{"compound": "o-phase Hf0.5Zr0.5O2(100) on an amorphous SiO2 layer", "system": "Zr atom (bonded to 1 H at 2.02 Å and 6 O at 2.15 to 2.33 Å; bonded to the added H; 1.5 Å into the orthorhombic Hf0.5Zr0.5O2 from the interface) at an O vacancy with added H (charge 0; spin moment 1 μB; 0.7 Å into the orthorhombic Hf0.5Zr0.5O2 from the interface) in a stack", "method": "PBEsol ΔSCF on HSE06 geometries", "remark": "atoms' shifts narrowly missed their lab check; one small model of the interface; the alloy is an ordered stand-in", "initial-state contribution to the Zr 3d core-level shift, referenced to the mean line in defect-free orthorhombic Hf0.5Zr0.5O2 [eV]": -0.61, "core-hole screening contribution to the Zr 3d BE shift, referenced to the average over interior sites of defect-free o-Hf0.5Zr0.5O2 [eV]": -0.73}
{"compound": "the second transition state in the aqueous cleavage of the Si-N bond of Si(OSiH3)(NH2)2-NHSiH3 (a cluster model of silicon oxynitride) by HO2⁻ (keeping its O-O bond)", "system": "3 further explicit waters, etchant at 1 mol/L, associative path; at this point: H transfer", "method": "B3LYP-D4/C-PCM", "Si(central)–N(leaving) bond length [angstrom]": 1.964, "abs(ν_imag) [1/cm]": 936}
{"compound": "ZB InP", "system": "O–H defect pair (O_P–H_i), charge +2, Cs symmetry, local vibrational mode: the highest of 5, mainly a stretch of O-H", "method": "r²SCAN", "remark": "the structure may be metastable in r2SCAN", "fractional contribution of the defect's hydrogen atom to the kinetic energy of the mode": 0.94, "fractional contribution of the defect's oxygen atom to the kinetic energy of the mode": 0.06, "vibration angle of the defect's H atom from a ⟨110⟩ direction [°]": 13}
{"compound": "amorphous In-Zn oxide (In:Zn = 5:1)", "system": "H atom (neighbours In at 1.76 Å (which has 5 O), In at 1.94 Å (4 O), In at 2.14 Å (6 O); nearest O at 2.22 and 2.47 Å) at interstitial H (charge -1; as H on metal; nearest metals In at 1.8 Å, In at 1.9 Å, In at 2.1 Å, Zn at 3.1 Å and In at 3.4 Å)", "method": "HSE06 on r2SCAN geometries", "remark": "such values missed their lab check, which had only other elements; a learned potential made the glass; the structure isn't a minimum in HSE06; usually not the lowest form at this charge", "C_Q(²H) [MHz]": 0.069, "ηQ": 0.56}
{"compound": "CH3OH(ads) → CH2OH(ads) + H(ads) on Ti5Si3(0001) with mixed Si/Ti termination", "method": "rev-vdW-DF2", "remark": "the program warned about an electronic state", "C-H bond length in the transition state (breaking bond) [angstrom]": 1.46, "ν_imag of the transition state (magnitude, slab frozen) [1/cm]": 925, "q_ads(TS), net Bader charge [e]": -0.46, "zero-point vibrational energy correction to the forward reaction barrier [eV]": -0.17}
{"compound": "AsH3 adsorbed on the clean p(2×2) Si0.5Ge0.5(100) surface with buckled dimers", "system": "molecular adsorbate, areal density 0.82 nm⁻²", "method": "RPBE-D3//r2SCAN+rVV10", "remark": "the same calculation in r2SCAN+rVV10 missed its lab check; one random arrangement of the alloy; at best metastable, as a reacted form is lower in r2SCAN+rVV10", "E_ads (negative for stable adsorption) [eV]": -0.73}
{"compound": "interstitial O near the interface of amorphous HfO2 on monolayer WS2", "system": "3.7 Å into the amorphous HfO2 from interface 2, bonded to 2 Hf at charge 0, bonded to 4 Hf at charge -2", "method": "HSE06+D3(BJ)", "remark": "one site in one model; its depth differs with its charge; this method missed its lab check", "isotropic 17O hyperfine splitting constant of the atom bearing the most spin density, in the -1 charge state [MHz]": -48.1}
{"compound": "CF2O(a) → CF2(a) + O(a) on the Pt(111) facet", "method": "rev-vdW-DF2", "remark": "this method missed its lab check", "forward activation barrier from the adsorbed reactant [eV]": 1.42, "TS energy vs. gas-phase reactant [eV]": 1.22}